Simulation summary

1. amorphous SiO2 surface with an OH density of 4.1 nm⁻², reaction O-H* + MoOCl4 → O-MoOCl3* + HCl at a full inhibitor layer of acetic acid (bound by AcOH + OH* → C2H3O2* + H2O; 3.4 per nm²), less one molecule per cell,, 1.45 nm² cell, gas at 10 Pa: transition-state theory on rev-vdW-DF2//r2SCAN+rVV10 (remark: not checked against measurements; one patch of a glass that a learned potential made; the slab has a lower form; with estimated vibrations) log10 of the site-normalised net rate (s⁻¹) at 250 °C, parallel reactions not considered -3.0, log10 of the site-normalised net rate (s⁻¹) at 400 °C, parallel reactions not considered -2.4, log10 of the site-normalised net rate (s⁻¹) at 550 °C, parallel reactions not considered -2.0